DFT results

| compound | space group | system | functional | remark | defect formation energy [eV] |
|---|---|---|---|---|---|
| CoTlCl3 | P63/mmc, No. 194 | neutral O interstitial, 30-atom simulation cell, with respect to the elemental phases | PBEsol | - | 0.70 |
| Tl2ZnI4 | P21 | neutral Tl vacancy (site 1 of 2), 28-atom cell, from the pure elements | LDA | doubtful: it includes the strain energy of another functional's geometry | 2.13 |
| SnZrHf2Se8 | P2/m, No. 10 | neutral Sn-on-Hf antisite (site 2 of 2), 24-atom simulation cell, with respect to the elemental phases | optB88-vdW | doubtful: it includes the strain energy of another functional's geometry | 3.59 |
| NbMnRuIr | F-43m | neutral Nb-on-Ru antisite, 32-atom cell, from the pure elements | PBEsol | - | 0.21 |
| Mo2WNbSi8 | I4/mmm, No. 139 | neutral vacancy on the Mo sublattice, 24-atom simulation cell, with respect to the elemental phases | r²SCAN | - | 4.42 |
| SnCd6O8 | Fm-3m, No. 225 | neutral vacancy on the O sublattice (5-fold site), 30-atom simulation cell, with respect to the elemental phases | HSE06 | doubtful: it includes the strain energy of another functional's geometry | 3.53 |
| SnTiS2Se2 | P3m1, No. 156 | neutral vacancy on the S sublattice (site 3 of 4), 48-atom simulation cell, with respect to the elemental phases | rVV10 | - | 1.87 |
| SnSr4O6 | R-3c, No. 167 | neutral H interstitial, 44-atom simulation cell, with respect to the elemental phases | HSE06 | doubtful: it includes the strain energy of another functional's geometry | 2.21 |
| La8P3NTe4 | R-3m | neutral La interstitial, 32-atom cell, from the pure elements | HSE06 | doubtful: it includes the strain energy of another functional's geometry | 3.11 |
| Ga7As5Sb2 | P1, No. 1 | neutral Ga-on-Sb antisite (site 1 of 2), 28-atom simulation cell, with respect to the elemental phases | r²SCAN | doubtful | 1.37 |
| Cs3RbBr4 | I4/mmm | neutral O interstitial, 32-atom cell, from the pure elements | HSE06 | doubtful: it includes the strain energy of another functional's geometry | 1.25 |
| FeMn4Ge3 | P-31m, No. 162 | neutral Fe-on-Ge antisite, 32-atom simulation cell, with respect to the elemental phases | HSE06 | doubtful: it includes the strain energy of another functional's geometry | 0.35 |
| Zn4Sc2MgCa | R-3m, No. 166 | neutral Sc-on-Zn antisite (next to 3 Ca, 1 Mg, 4 Sc and 6 Zn), 32-atom simulation cell, with respect to the elemental phases | r²SCAN | - | 1.40 |
| Al3ZnSc3Ge2 | P31m, No. 157 | neutral Sc self-interstitial, 27-atom simulation cell, with respect to the elemental phases | PET-OMAD-S (machine-learned potential) | - | 3.26 |
| PtCoRuV | Pmmm, No. 47 | neutral Pt-on-vanadium antisite, 32-atom simulation cell, with respect to the elemental phases | PBEsol | - | 1.98 |
| Cd3BeMg2Te6 | P3m1, No. 156 | neutral Te-on-Be antisite, 48-atom simulation cell, with respect to the elemental phases | PET-OMat-S (machine-learned potential) | - | 0.98 |